rhombohedral CoZr3S6 in R-3, rhombohedral by DFT-r2SCAN => electrons per atom (filled shells, Co 3d) 7.7, band centre from the Fermi level (filled shells, Co 3d) -2.07 eV, electrons per atom (filled shells, Zr 4d) 2.8, electrons per atom (filled shells, S 3p) 4.6, band centre from the Fermi level (filled shells, S 3p) -4.14 eV
orthorhombic Ti11Co4In9 in Cmmm, orthorhombic by DFT-r2SCAN => electrons per atom (filled shells, In 5p) 2.5, band centre from the Fermi level (filled shells, In 5p) -3.19 eV